## bare β-Si3N4(0001), reaction ZrCp(NMe2)3 → Zr(C5H5)(NMe2)2* + NMe2* (dissociative adsorption), slab area 1.50 nm² per cell
r²SCAN+rVV10 results
remark: charges from the smooth valence density
AIM charge of the reacting Si atom in the transition structure: 3.05 e
AIM charge of the reacting Zr atom in the transition structure: 2.25 e

## α-cristobalite SiO2(101) slab terminated by 4.9 single Si–OH groups per nm² of surface, etch step (*O)3SiF + HF(g) → (*O)2SiF2 + *OH (HF breaking the Si-O back bond; biaxially strained by +4%), supercell cross-section 1.76 nm²
r²SCAN+rVV10 results
remark: charges from the smooth valence density
Bader effective charge of the reacting Si atom at the reaction's saddle point: 3.27 e
Bader effective charge of the reacting O atom at the reaction's saddle point: -1.55 e
Bader effective charge of the reacting F atom at the reaction's saddle point: -0.80 e
Bader effective charge of the reacting H atom at the reaction's saddle point: 0.69 e